Rb2Na4Co2O5 in P42/mnm
functional: r2SCAN+U
remark: without LO-TO splitting
highest optical phonon frequency at Γ: 673 cm⁻¹

CaPdSi in P21/c
functional: r²SCAN
room-temperature resistivity: 68.0 μΩ-cm